Computed values

rhombohedral Rh9WTi2 (R3m, no. 160) | DFT-r2SCAN | lightness (L*): 84 | CIE a*: -1 | CIELAB b*: -6 | CIELAB chroma C*: 6
triclinic Fe3Tl6Br14 (P1, no. 1) | r2SCAN+U+rVV10 | shortest Fe–Br bond length: 2.34 Å | shortest Tl–Br bond length: 3.12 Å
monoclinic AuMn2I8 (C2/m, no. 12) | r2SCAN+U+rVV10 | ρλ along the worst axis: 750 ×10⁻¹⁶ Ω m² | transport spin polarization: 100 %
tetragonal PtPd2Sb (P4/mmm, no. 123) | DFT-r2SCAN | Pd-site Vzz: -10.3 ×10²¹ V/m² | ηQ(Pd): 0.07 | abs(CQ) for Pd: 164 MHz | highest ν_NQR(Pd): 49.1 MHz | Sb-site Vzz: 1.84 ×10²¹ V/m² | ηQ(Sb): 0.00
NiTeO4 (P2/m) | r2SCAN+U+rVV10 | b-axis hole mass mh,b: 1.1 m_0
orthorhombic ZnAu2Ag (Immm, no. 71) | DFT-r2SCAN | average Bader volume of Ag: 16.3 Å^3 | average Bader volume of Au: 19.2 Å^3 | average Bader volume of Zn: 12.0 Å^3
orthorhombic VPN3 (Amm2, no. 38) | DFT-r2SCAN | formation energy from the elements: -0.71 eV/atom
SrNiIrAs2 (I-4m2) | DFT-r2SCAN | stiffness matrix element C11: 151 GPa | stiffness matrix element C12: 51.5 GPa | stiffness matrix element C13: 67.7 GPa | stiffness matrix element C33: 93.7 GPa | stiffness matrix element C44: 27.1 GPa | stiffness matrix element C66: 40.4 GPa
Na2Rh2TiO6 (C2/m) | DFT-r2SCAN | me*: 3.40 m_0
cubic InAuAgHf (F-43m, no. 216) | DFT-r2SCAN | ħω_p: 5.31 eV | root mean square (RMS) electron velocity on the Fermi surface: 8.22 ×10⁵ m/s | bulk resistivity × electron mean free path: 14.4 ×10⁻¹⁶ Ω m²
NpI3Cl (Cmcm) | r2SCAN+rVV10 | net magnetization: 0.00 μB per atom
monoclinic Al2InAu8 (C2/m, no. 12) | DFT-r2SCAN | volume-specific absorption cross-section σ_abs/V of a small sphere in H₂O (400–700 nm): 16 μm²/μm³ | volume-specific absorption cross-section σ_abs/V of a small sphere in H₂O (700–1350 nm): 2.8 μm²/μm³
monoclinic Ca4NS (P2/m, no. 10) | r2SCAN+rVV10 | N-site Vzz: -0.24 ×10²¹ V/m² | ηQ(N): 0.24 | abs(CQ) for N: 0.119 MHz | highest ν_NQR(N): 0.096 MHz | S-site Vzz: 1.45 ×10²¹ V/m² | ηQ(S): 0.71
orthorhombic SnGe2TeSe2 (Cmc21, no. 36) | r2SCAN+rVV10 | density: 5.52 g/cm3
orthorhombic Pt2Co2Zr7 (Imm2, no. 44) | DFT-r2SCAN | width of the hyperbolic frequency range: 0.00 eV | average interband ε₂ between 800 and 2500 nm: 50
orthorhombic KCaAsO4·8H2O (Amm2, no. 38) | r2SCAN+rVV10 | electron effective mass along c: 0.55 m_0 | electron effective mass along the b axis: 0.55 m_0 | electron effective mass along the a axis: 0.57 m_0
monoclinic Y4GeBiTe2 (P2/m, no. 10) | r2SCAN+rVV10 | stiffness matrix element C11: 112 GPa | stiffness matrix element C12: 32.3 GPa | stiffness matrix element C13: 44.3 GPa | stiffness matrix element C22: 120 GPa | stiffness matrix element C23: 46.7 GPa | stiffness matrix element C33: 105 GPa
monoclinic In2S3 (Cm, no. 8) | r2SCAN+rVV10 | effective hole mass for density of states calculations: 3.8 m_0 | effective valence band density of states (300 K): 1.9e+20 cm^-3 | energy offset between the first and second valence bands: 0.19 eV
orthorhombic Mg3SeS2 (Immm, no. 71) | DFT-r2SCAN | hole effective mass along [100]: 0.29 m_0 | b-axis hole mass mh,b: 1.6 m_0
orthorhombic Cu3Pt13 (Amm2, no. 38) | DFT-r2SCAN | ⟨q_Bader⟩(Pt): -0.11 e | ⟨q_Bader⟩(Cu): 0.46 e
monoclinic ZrCu2Te3 (C2/m, no. 12) | r2SCAN+rVV10 | Te 5p orbital occupancy per atom: 4.5 | centroid of the occupied Te 5p PDOS (EF = 0): -3.36 eV
monoclinic C3H7ClOSn (P21/c, no. 14) | r2SCAN+rVV10 | Sn 5s orbital occupancy per atom: 1.7 | occupied Sn 5s band center relative to the valence band maximum: -4.04 eV | Sn 5p orbital occupancy per atom: 1.2 | occupied Sn 5p band center relative to the valence band maximum: -2.56 eV | H 1s orbital occupancy per atom: 0.7 | occupied H 1s band center relative to the valence band maximum: -4.76 eV
tetragonal InPd2Mg (P4/mmm, no. 123) | DFT-r2SCAN | ε2 at 3 eV excluding the intraband (Drude) term: 5.7 | ε2 at 5 eV excluding the intraband (Drude) term: 5.7
trigonal SnAg2La2Si (P3m1, no. 156) | DFT-r2SCAN | 450 nm reflectance: 47 % | 550 nm reflectance: 48 % | 633 nm reflectance: 54 % | 650 nm reflectance: 55 %
trigonal NiBiAtO6 (P-31c, no. 163) | r2SCAN+U | effective mass of holes in the a–b plane: 0.81 m_0 | hole effective mass along c: 0.83 m_0
hexagonal Pt2CaB (P6222, no. 180) | DFT-r2SCAN | stiffness matrix element C11: 199 GPa | stiffness matrix element C12: 101 GPa | stiffness matrix element C13: 126 GPa | stiffness matrix element C33: 204 GPa | stiffness matrix element C44: 46.8 GPa
RbKAl2Sn2 (P4mm) | DFT-r2SCAN | average interband ε₂ between 800 and 2500 nm: 3.6
rhombohedral AuY8Sb3Te4 (R-3m, no. 166) | r2SCAN+rVV10 | ⟨q_Bader⟩(Y): 1.72 e | ⟨q_Bader⟩(Au): -2.33 e | ⟨q_Bader⟩(Sb): -1.85 e | ⟨q_Bader⟩(Te): -1.47 e
triclinic C10H16Ag2I4N4 (P-1, no. 2) | r2SCAN+rVV10 | theoretical minimum direct band gap: 3.08 eV | theoretical E_gap with SO coupling: 2.80 eV
Ba2GeSe4 (Ama2) | DFT-HSE06 | theoretical band-gap energy: 2.74 eV
tetragonal CuTiHf4 (P4/mmm, no. 123) | DFT-r2SCAN | net magnetization: 0.00 μB per atom
triclinic C20H34N6NiO4 (P-1, no. 2) | DFT-HSE06 | theoretical band-gap energy: 2.96 eV